Computed values

## PdCoV₂ (space group No. 123)
SevenNet-l3i5 (machine-learned potential) results
remark: without LO-TO splitting
ω_max(Γ): 234 cm⁻¹

## Mg₂B (space group No. 164)
GGA-PBEsol results
remark: without LO-TO splitting
ω_max(Γ): 720 cm⁻¹